DFT results

alpha-PbO2-type germania / r2SCAN / crystal density 6.31 g/cm³ / E_hull (compound itself excluded from the hull) 36 meV/atom / cohesive energy E_c 4.93 eV per atom [experimental value: GeO2 (amorphous): density = 3.604 g/cm³; GeO2 (rutile, P42/mnm): cohesive energy = 340.9 kcal/mol, or 4.928 eV per atom]
ZrOTe [No. 129] / r²SCAN+rVV10 / crystal density 6.50 g/cm³ / E_hull (compound itself excluded from the hull) 24 meV/atom / cohesive energy E_c 6.16 eV per atom
Sm3NiSi2 [Pnma] / PBEsol / crystal density 7.05 g/cm³ / E_hull (compound itself excluded from the hull) -15 meV/atom / D(E_F) 0.90 per eV per atom
NiGa5 [No. 140] / r2SCAN / crystal density 7.15 g/cm³ / E_hull (compound itself excluded from the hull) 35 meV/atom / cohesive energy E_c 3.29 eV per atom / D(E_F) 0.21 per eV per atom
Pr3Mg7In4 [No. 12] / r²SCAN+rVV10 / crystal density 4.90 g/cm³ / E_hull (compound itself excluded from the hull) 12 meV/atom / D(E_F) 0.38 per eV per atom
NaNi2IO6 [No. 148] / r²SCAN+U / crystal density 4.67 g/cm³ / E_hull (compound itself excluded from the hull) -48 meV/atom
Y3Rh2Au3 [No. 123] / r2SCAN / crystal density 10.93 g/cm³ / E_hull (compound itself excluded from the hull) 138 meV/atom / cohesive energy E_c 4.92 eV per atom / D(E_F) 0.65 per eV per atom
Na3MoN3 [No. 9] / r2SCAN / crystal density 3.26 g/cm³ / E_hull (compound itself excluded from the hull) -57 meV/atom / cohesive energy E_c 3.86 eV per atom
Gd2ICl5 [No. 38] / r2SCAN / crystal density 4.48 g/cm³ / E_hull (compound itself excluded from the hull) 28 meV/atom / cohesive energy E_c 4.39 eV per atom
Mn3SiC [No. 63] / r2SCAN / crystal density 6.24 g/cm³ / E_hull (compound itself excluded from the hull) -1 meV/atom / cohesive energy E_c 4.63 eV per atom / D(E_F) 0.35 per eV per atom
SnVO4 [No. 109] / r²SCAN+U / crystal density 5.90 g/cm³ / E_hull (compound itself excluded from the hull) 40 meV/atom
KZn2(BO3)Br2 [No. 155] / r2SCAN / crystal density 3.19 g/cm³ / E_hull (compound itself excluded from the hull) -10 meV/atom / cohesive energy E_c 4.28 eV per atom
HfZr4C4 [No. 87] / r2SCAN / crystal density 7.54 g/cm³ / E_hull (compound itself excluded from the hull) 36 meV/atom / cohesive energy E_c 7.56 eV per atom / D(E_F) 0.24 per eV per atom
Ca3ZnGe3 [No. 44] / r2SCAN / crystal density 4.03 g/cm³ / E_hull (compound itself excluded from the hull) 41 meV/atom / cohesive energy E_c 3.43 eV per atom / D(E_F) 0.28 per eV per atom
Hf6PtC4 [No. 63] / r²SCAN+rVV10 / crystal density 13.71 g/cm³ / E_hull (compound itself excluded from the hull) -2 meV/atom / cohesive energy E_c 8.09 eV per atom / D(E_F) 0.25 per eV per atom
Ga2Al2SnSb2Se [No. 42] / r²SCAN+rVV10 / crystal density 4.75 g/cm³ / E_hull (compound itself excluded from the hull) 80 meV/atom / cohesive energy E_c 3.41 eV per atom
spinel ZnSc2Se4 / r²SCAN+rVV10 / crystal density 4.76 g/cm³ / E_hull (compound itself excluded from the hull) 14 meV/atom / cohesive energy E_c 4.62 eV per atom
Zr2WSi2 [No. 127] / r2SCAN / crystal density 8.24 g/cm³ / E_hull (compound itself excluded from the hull) 27 meV/atom / cohesive energy E_c 6.51 eV per atom / D(E_F) 0.28 per eV per atom
Cu4TiTe4 [No. 215] / r2SCAN / crystal density 6.30 g/cm³ / E_hull (compound itself excluded from the hull) 13 meV/atom / cohesive energy E_c 3.60 eV per atom
LiMn2Al8 [No. 14] / r2SCAN / crystal density 3.20 g/cm³ / E_hull (compound itself excluded from the hull) 152 meV/atom / cohesive energy E_c 3.39 eV per atom / D(E_F) 0.37 per eV per atom
Tl3VSe4 [No. 217] / r²SCAN+rVV10 / crystal density 7.05 g/cm³ / E_hull (compound itself excluded from the hull) -47 meV/atom / cohesive energy E_c 3.48 eV per atom
KAlTe2 [I4/mcm] / r²SCAN+rVV10 / crystal density 4.21 g/cm³ / E_hull (compound itself excluded from the hull) -84 meV/atom / cohesive energy E_c 3.37 eV per atom
Li3YIn4 [No. 119] / r²SCAN+rVV10 / crystal density 5.36 g/cm³ / E_hull (compound itself excluded from the hull) 44 meV/atom / cohesive energy E_c 2.89 eV per atom / D(E_F) 0.31 per eV per atom
YInS3 [Pnma] / r2SCAN / crystal density 4.50 g/cm³ / E_hull (compound itself excluded from the hull) 54 meV/atom / cohesive energy E_c 4.61 eV per atom